{"formula": "Pt4Pd5Zn", "sg": "Pmmm, No. 47", "xc": "r²SCAN", "formation energy [eV/atom]": -0.14}
{"formula": "sodium hexafluorotitanate", "sg": "P-31m, No. 162", "xc": "HSE", "formation energy [eV/atom]": -3.35}
{"formula": "Ge3Se2Te", "sg": "P2_1/m, No. 11", "xc": "r²SCAN", "remark": "doubtful: it includes the strain energy of another functional's geometry", "formation energy [eV/atom]": -0.06}
{"formula": "LaY2B6", "sg": "R-3m", "xc": "HSE", "formation energy [eV/atom]": -0.46}
{"formula": "In5PAsSb3", "sg": "Imm2, No. 44", "xc": "optPBE-vdW", "remark": "doubtful: it includes the strain energy of another functional's geometry", "formation energy [eV/atom]": -0.11}
{"formula": "MgZnGa4Se6Te2", "sg": "C2, No. 5", "xc": "PET-OMat-S (machine-learned potential)", "formation energy [eV/atom]": -0.61}
{"formula": "Y2PdGa2", "sg": "C2/m, No. 12", "xc": "HSE", "remark": "doubtful: it includes the strain energy of another functional's geometry", "formation energy [eV/atom]": -0.92}
{"formula": "Sc2Co3Au4", "sg": "Fmmm, No. 69", "xc": "MACE-MPA-0 (machine-learned potential)", "formation energy [eV/atom]": -0.37}
{"formula": "Hf2WAl2Ga", "sg": "C2/m, No. 12", "xc": "DFT-LDA", "remark": "doubtful: it includes the strain energy of another functional's geometry", "formation energy [eV/atom]": -0.34}
{"formula": "Ca6CuPtAu", "sg": "P312", "xc": "r²SCAN", "formation energy [eV/atom]": -0.44}
{"formula": "BaSrCaLaTe4", "sg": "P2/m, No. 10", "xc": "r²SCAN+SOC", "formation energy [eV/atom]": -1.93}
{"formula": "Ca2Pd2TeSeO12", "sg": "C2", "xc": "optB86b-vdW", "remark": "doubtful: it includes the strain energy of another functional's geometry", "formation energy [eV/atom]": -1.45}
{"formula": "Ag2In2SeTe3", "sg": "C2, No. 5", "xc": "TM", "formation energy [eV/atom]": -0.20}
{"formula": "BeCd3Te4", "sg": "P-43m, No. 215", "xc": "HSE", "formation energy [eV/atom]": -0.53}
{"formula": "MgSnO2", "sg": "Pmm2, No. 25", "xc": "r²SCAN", "remark": "doubtful: it includes the strain energy of another functional's geometry", "formation energy [eV/atom]": -1.99}
{"formula": "ZrSbSe", "sg": "Immm, No. 71", "xc": "DFT-LDA", "remark": "doubtful: it includes the strain energy of another functional's geometry", "formation energy [eV/atom]": -1.00}
{"formula": "Ca6CuPd2Au3", "sg": "Cmmm, No. 65", "xc": "DFT-LDA", "remark": "doubtful: it includes the strain energy of another functional's geometry", "formation energy [eV/atom]": -0.62}
{"formula": "BSe", "sg": "R3m", "case": "sheet, 1 layer", "xc": "r²SCAN", "remark": "doubtful: it includes the strain energy of another functional's geometry", "formation energy [eV/atom]": -0.20}
{"formula": "Zr2AuAl2", "sg": "C2/m", "xc": "mBEEF", "remark": "doubtful: it includes the strain energy of another functional's geometry", "formation energy [eV/atom]": -0.69}
{"formula": "ordered MoSe1.5Te0.5", "sg": "Pm, No. 6", "case": "2D sheet, 1 layer", "xc": "rMS-RPBEl", "remark": "doubtful: it includes the strain energy of another functional's geometry", "formation energy [eV/atom]": -0.48}
{"formula": "In2Al3PAs4", "sg": "Cm", "xc": "MACE-MPA-0 (machine-learned potential)", "formation energy [eV/atom]": -0.39}
{"formula": "AgIn3", "sg": "P-6m2, No. 187", "xc": "PBEsol+D3(BJ)", "remark": "doubtful: it includes the strain energy of another functional's geometry", "formation energy [eV/atom]": 0.08}
{"formula": "LaNi2GeSb", "sg": "P4/nmm, No. 129", "xc": "TM", "remark": "doubtful: it includes the strain energy of another functional's geometry", "formation energy [eV/atom]": -0.81}
{"formula": "Pd3NiS8", "sg": "R-3m", "xc": "rev-vdW-DF2", "formation energy [eV/atom]": -0.31}
{"formula": "WRhPt", "sg": "I4mm", "xc": "DFT-LDA", "remark": "doubtful: it includes the strain energy of another functional's geometry", "formation energy [eV/atom]": -0.26}
{"formula": "Na3Tl2Br5", "sg": "C2/m, No. 12", "xc": "r²SCAN+SOC", "remark": "doubtful: it includes the strain energy of another functional's geometry", "formation energy [eV/atom]": -1.50}
{"formula": "SrYZn2Ga2", "sg": "P-3m1", "xc": "r²SCAN", "formation energy [eV/atom]": -0.57}
{"formula": "Ru4SbAs3S4", "sg": "P1, No. 1", "xc": "GGA-PBEsol", "formation energy [eV/atom]": -0.52}
{"formula": "B4Te3SeS4", "sg": "P1", "xc": "vdW-DF3-opt2", "remark": "doubtful: it includes the strain energy of another functional's geometry", "formation energy [eV/atom]": -0.10}
{"formula": "Ta3Nb4CN6", "sg": "P3m1, No. 156", "xc": "DFT-LDA", "remark": "doubtful: it includes the strain energy of another functional's geometry", "formation energy [eV/atom]": -1.39}
{"formula": "Ga4TeSe2S", "sg": "Pm", "xc": "PBEsol+D3(BJ)", "remark": "doubtful: it includes the strain energy of another functional's geometry", "formation energy [eV/atom]": -0.48}
{"formula": "HfCrAl4", "sg": "Pmma, No. 51", "xc": "BEEF-vdW", "remark": "doubtful: it includes the strain energy of another functional's geometry", "formation energy [eV/atom]": -0.12}